Calculated properties

1. ZnScTe (R-3m, #166): r²SCAN+rVV10 Zn 3d orbital occupancy per atom 9.9, occupied Zn 3d band center relative to the Fermi level -7.79 eV, Sc 3d orbital occupancy per atom 2.0, occupied Sc 3d band center relative to the Fermi level -2.56 eV, Te 5s orbital occupancy per atom 1.8, occupied Te 5s band center relative to the Fermi level -11.70 eV